Calculated properties

the O-site N dopant in a-InGaZnO4 (270 K/ps quench) (on a host O site, original nearest neighbours Ga (1.83 Å), Ga (1.99 Å), In (2.21 Å) and In (2.45 Å)) was studied in HSE06 (remark: a learned potential made the glass; not checked against measurements, and a related check on crystals missed; one site in one model; may include the glass's own relaxation), where its (-/+) transition level above the valence band equals 1.26 eV. (1,3-cyclohexadiene)(p-cymene)ruthenium adsorbed on methylated a-SiO2 slab modeling SiOCH, bearing 2.8 Si-CH3 groups and 1.4 OH groups per nm² (in-plane cell area 1.45 nm²) was studied in transition-state theory on optB88-vdW//r2SCAN+rVV10 (remark: not checked against measurements; one patch of a glass that a learned potential made; the slab may have a lower form), where its Arrhenius activation energy of molecular desorption at 250 °C equals 1.11 eV, its 150 °C rate constant for desorption as the intact molecule, as log10(k/s⁻¹) equals 5.9, its 250 °C rate constant for desorption as the intact molecule, as log10(k/s⁻¹) equals 8.4, its 350 °C rate constant for desorption as the intact molecule, as log10(k/s⁻¹) equals 10.1 and its 450 °C rate constant for desorption as the intact molecule, as log10(k/s⁻¹) equals 11.3. Within RPBE//rev-vdW-DF2, *CO2 → *CO + *O on Ru(0001) predosed with oxygen to 9.8 atoms nm⁻² (slab cell with a surface area of 1.02 nm²) is found to have a transition-state energy relative to the adsorbed reactant of 1.42 eV, a reverse barrier height, E_b,rev, from products at infinite separation on the surface of 1.27 eV and a saddle-point energy with respect to the gaseous reactant of 1.49 eV.